We ran LAK on r2SCAN geometries on a Zn atom (bonded to 4 O; 2.76 Å from the defect) at an O vacancy holding two H (charge +2; as one H on metal and a hydroxyl; the missing O was bonded to 2 In and 2 Zn; nearest metals In at 2.0 Å, Zn at 2.5 Å, In at 2.8 Å, Zn at 3.1 Å and Zn at 3.5 Å) in amorphous In-Ga-Zn-O (In:Ga:Zn = 1:1:2) (remark: such values missed their lab check; a learned potential made the glass) and found that its quadrupole coupling C_Q of ⁶⁷Zn is -27.4 MHz.
We ran r2SCAN with half a core hole on an O atom (neighbours Ga at 1.83 Å (which has 4 O), Zn at 1.92 Å (4 O), Zn at 1.93 Å (4 O)) in amorphous InGaZnO4 (cooled at 3 K/ps) (defect-free, quenched sample 1, 1 eV broadening, energy scale calibrated to ZnO's measured peak) (remark: not checked against measurements; a learned potential made the glass) and found that its peak cross-section of the O K-edge absorption (1st of 2 peaks) is 1.30 Mb and its peak cross-section of the O K-edge absorption (2nd of 2 peaks) is 0.43 Mb.
When Ta(CH₃O)₅(ads) → Ta(CH₃O)₄(ads) + CH₃O(ads) on TaSi₂(101̄2) with Si termination is calculated with harmonic transition-state theory on RPBE//rev-vdW-DF2, the log10 of the backward rate constant in s⁻¹ (300 °C, per site at unit coverages) is -4.4 and the log10 of the reaction probability per collision from the gas (300 °C) is -18.1.
When the reaction SiHN(CH3)2* → SiN(CH3)2* + H* on Si-terminated ZrSi2(021) (axes c < a < b) is calculated with r2SCAN+rVV10//rev-vdW-DF2 (remark: the same calculation in rev-vdW-DF2 missed its lab check), the activation barrier from the adsorbed reactant is 0.27 eV.
We ran rev-vdW-DF2 on the surface reaction RhCl(CO)₂_ads → Rh(CO)₂_ads + Cl_ads on Rh(111) with 4.0 × 10¹⁴ cm⁻² of preadsorbed NH (cell cross-section 1.01 nm^2) and found that its Rh-Cl distance in the transition state (breaking bond) is 3.31 Å, its magnitude of the transition state's imaginary frequency (rigid slab) is 93 cm-1, its net Bader charge on the adsorbate in the transition state is -0.60 e and its zero-point correction to the forward barrier is -0.01 eV.
When hexagonal RuHfSi (P6̄2m) (after r2SCAN structural relaxation) is calculated with r2SCAN + spin-orbit coupling + Boltzmann transport with a constant mean free path (remark: not checked against measurements), the transverse orbital magnetoresistance Δρ/ρ (averaged over three axes, with field times mean free path at 100 T nm) is 1.7 %, the transverse orbital magnetoresistance Δρ/ρ (averaged over three axes, with field times mean free path at 1000 T nm) is 60 %, the longitudinal orbital magnetoresistance Δρ/ρ (averaged over three axes, with field times mean free path at 100 T nm) is 0.64 % and the longitudinal orbital magnetoresistance Δρ/ρ (averaged over three axes, with field times mean free path at 1000 T nm) is 13 %.
We ran LAK on r2SCAN geometries on a Ga atom (neighbours O at 1.85, 1.87 and 1.89 Å; nearest metal Ga at 2.86 Å; 1.81 Å from the defect) with the most spin in its sphere at an O vacancy holding one H (charge 0; as H on metal; the missing O was bonded to 3 Ga; nearest metals Ga at 1.7 Å, Ga at 1.8 Å, Ga at 2.1 Å, Ga at 3.4 Å and Ga at 3.4 Å) in amorphous Ga₂O₃ (a-Ga₂O₃) (remark: a learned potential made the glass; this form is never the stable one in HSE06) and found that its net s spin on the atom (in its PAW sphere) is 0.133 electrons, its net p spin on the atom (in its PAW sphere) is 0.117 electrons and its net d spin on the atom (in its PAW sphere) is 0.002 electrons.
We ran PBEsol on La-substituted wurtzite Al₀.₆₇Sc₀.₃₃N (2.08% cation-site substitution) (σ = 0, monodomain, single SQS configuration, Al₃₁Sc₁₆LaN₄₈) (remark: not checked against measurements) and found that its piezoelectric constant e33 is 2.68 C/m², its piezoelectric constant e31 is -0.73 C/m², its piezoelectric constant e15 is -0.31 C/m² and its piezoelectric constant e31,f of a clamped film is -2.58 C/m².
We ran r2SCAN on HSE06 geometries on a substitutional N dopant next to a C vacancy in diamond (C) (charge -2, spin 1/2, about Cs symmetry, nucleus: C with 4 C at 1.51 to 1.56 Å, 1.51 Å from the atom with the most spin, mean of 2 alike) and found that its net spin on the atom (in its Voronoi cell) is 0.004 electrons.
When an ordered alloy formed by replacing 1 out of every 8 Al atoms with Ca in AlN (P6₃mc) (wurtzite structure, neutral Al7CaN8 cell of symmetry Cm, in tension along [0001], other stresses relaxed) is calculated with HSE06 on r2SCAN geometries (remark: not checked against measurements; the cell distorts with no load, and only one orientation of that was followed; earlier instabilities weren't tested), the ideal tensile strength (estimated at r2SCAN's peak strain) is 29.8 GPa.
We ran harmonic transition-state theory on r2SCAN+rVV10//rev-vdW-DF2 on the reaction Al(Me-amd)I* → Al(Me-amd)* + I* on Al/Co-terminated CoAl(110) (Me-amd: N,N'-dimethylacetamidinate) (remark: the same calculation in rev-vdW-DF2 missed its lab check on barriers; the slab's lower magnetic state isn't used) and found that its log10 of the backward rate constant in s⁻¹ (300 °C, per site at unit coverages) is 10.2.
When the reaction AlCpI2* → AlI2* + (Cp)* on Al-terminated Al3Ta(110) is calculated with rev-vdW-DF2 (remark: this method missed its lab check), the activation barrier from the adsorbed reactant is 0.48 eV and the energy of the transition state relative to the gas-phase reactant is -2.13 eV.
When the gas-phase ion-pair formation e⁻ + GaH2Et → GaH2⁻ + C2H5⁺ + e⁻ is calculated with r2SCAN-D4//ωB97X-D3(BJ) (remark: not checked against measurements), the thermochemical threshold energy at 0 K is 9.93 eV.
When aqueous [HfF2(OH)2(H2O)2] (octahedral, singlet) is calculated with ωB97M-V/SMD//B3LYP-D4 with 12 explicit outer waters, the total intrinsic atomic orbital charge on the outer waters is 0.20 e.
We ran PBEsol (partly with r2SCAN force constants) + T-matrix and Boltzmann transport on a Nb-for-Zn substitution in wurtzite ZnO (net charge +3 per defect, number density 1 x 10^20/cm^3, scattering by free charge carriers excluded) (remark: the same calculation in r2SCAN missed its lab check on dopants that give free carriers; the defect's scattering is probably a little low; the change in the bonds probably reaches beyond the atoms calculated) and found that its lattice thermal conductivity at 300 K (perpendicular to c) is 23.9 W/(m K) and its lattice thermal conductivity at 300 K (along c) is 23.2 W/(m K).
We ran transition-state theory on rev-vdW-DF2//r2SCAN+rVV10 on tricarbonyl(trimethylenemethane)ruthenium adsorbed on a full inhibitor layer of methanesulfonic acid (bound by MeSO3H + OH* → CH3SO3* + H2O; 3.4 per nm²), less one molecule per cell, on amorphous SiO₂ with 4.1 OH per 100 Å² of surface (simulation cell cross-section 1.45 nm²) (remark: not checked against measurements; one patch of a glass that a learned potential made; the slab has a lower form; with estimated vibrations) and found that its Arrhenius activation energy of molecular desorption (250 °C) is 0.64 eV, its log10 of the rate constant of molecular desorption in s⁻¹ (150 °C) is 9.9, its log10 of the rate constant of molecular desorption in s⁻¹ (250 °C) is 11.4 and its log10 of the rate constant of molecular desorption in s⁻¹ (350 °C) is 12.4.